Computed values

Cu2MnAl Heusler alloy [Fm-3m] by LDA -> spin moment of Mn 3.03 μB [expt.: ordered moment 4 μB (Heusler, for Mn)]